First-principles data

HSE06 run on AlAs(110)/CuInSe2(110) heterointerface finished: hole barrier from AlAs into CuInSe2 = -0.26 eV